Calculated properties

We ran PBEsol+DMFT at 600 K with a fixed double counting on YFe4B4 in #86 (double counting: fixed, kelvin: 600) and found that its magnetic ions' share of the states at the poorer edge of the gap by DMFT, taken as 0 if there is no gap or a wide band sets it is 0.0 %.
When Co2Ta4O13 in #12 is calculated with r2SCAN+U, the largest atomic moment is 2.93 μB, the magnetisation is 0.00 T and the lead of parallel spins over the best other order is -74 meV per magnetic atom.
We ran DFT-PBE on Mn2OsPdSb2 in #115 and found that its volume is 19.4 Å³/atom.
We ran DFT-PBE on PtSnSe in Pmn21 and found that its formation energy is -0.55 eV/atom.
When Sm2Lu2BiSb in #107 is calculated with DFT-PBEsol, the PBEsol gap of the bands other than f, at the valence in the Hubbard-I limit is 0.0 eV.
When Mn2Ag15O3 in #12 is calculated with DFT (r2SCAN), the density is 9.39 g/cm³, the energy above competing phases is 55 meV/atom, the cohesive energy is 3.36 eV/atom and the states at Fermi level is 0.26 per eV per atom.
We ran DFT-PBE on NaCoCrF6 in Pc and found that its density is 3.56 g/cm³ and its cohesive energy is 4.28 eV/atom.
When ZnAl2S4 in Fd-3m is calculated with r2SCANh, the net magnetic moment is 0.00 μB/atom.
We ran r2SCAN+U on NaCrO(SO4) in #15 and found that its density is 3.49 g/cm³ and its energy above competing phases is 137 meV/atom.
When La3NbSb5 in #193 is calculated with r2SCAN+rVV10, the formation energy is -1.08 eV/atom.
We ran r2SCAN+rVV10 on rhombohedral Bi2Se3 and found that its density is 7.48 g/cm³, its energy above competing phases is -72 meV/atom and its cohesive energy is 3.08 eV/atom. When it is measured, the density is 7.51 g/cm³ (tetradymite) and the cohesive energy is 2.62 eV per atom (heats of formation).
When PdVO3(SO4) in P21 is calculated with r2SCAN+rVV10, the formation energy is -1.48 eV/atom.
We ran DFT (r2SCAN) on Mg2BeP2 in #142 and found that its net magnetic moment is 0.00 μB/atom.
When BeSbF5 in #1 is calculated with r2SCAN+rVV10, the volume is 13.9 Å³/atom.
When Fe5CoGa2 in #38 is calculated with DFT (r2SCAN), the formation energy is -0.10 eV/atom.
When TlAlF4 in P4/mbm is calculated with DFT (r2SCAN), the net magnetic moment is 0.00 μB/atom.
When Na2Mn3O7 in P-1 is calculated with r2SCAN+U, the bulk modulus is 92 GPa.
When TlCoO2 in #122 is calculated with hybrid DFT (HSE06), the band gap by HSE06 is 1.94 eV.
When Na3Co4Ge4 in I-43m is calculated with a learned potential, on a structure that the potential relaxed and DFT didn't, the volume by a learned potential, on a structure that it relaxed and DFT didn't is 16.88 Å³ per atom, the formation energy by a learned potential, on a structure that it relaxed and DFT didn't is -0.131 eV per atom and the energy above rivals by a learned potential, on a structure that it relaxed and DFT didn't is 35 meV per atom.
We ran RPBE against the same structure on quartz-type BPO4 in P3121 (compare: structure) and found that its energy in RPBE above the lower structure in its try's report is 53 meV per atom.
When NaTlTeCl6 in #149 is calculated with r2SCAN+rVV10, the formation energy is -1.18 eV/atom.
When K2CuRhCl6 in #225 (spin polarisation off) is calculated with HSEsol, the formation energy is -1.32 eV/atom.
We ran diffusion Monte Carlo on cohesion (with LDA's fixed nodes, against r2SCAN+rVV10) on NaCl-type BaS and found that its correction by diffusion Monte Carlo to the cohesive energy is -0.27 eV per atom.
We ran r2SCAN+U on FeRhSbO6 in P42nm and found that its largest atomic moment is 4.00 μB, its magnetisation is 0.00 T and its lead of parallel spins over the best other order is -14 meV per magnetic atom.